According to B2GP-PLYP-D3(BJ)//ωB97X-D3(BJ), the gas-phase dissociative electron attachment e⁻ + ZnMe(hfac) → ZnMe⁻ + hfac (hfac: hexafluoroacetylacetonato) (remark: not checked against measurements) has a thermodynamic energy threshold E_thr at 0 K of 3.88 eV.
At the ωB97M-V//ωB97X-D3(BJ) level, dissociative electron attachment to gas-phase GeBr3I yielding GeBr2I⁻ + Br (remark: not checked against measurements) shows a thermodynamic energy threshold E_thr at 0 K of -0.92 eV.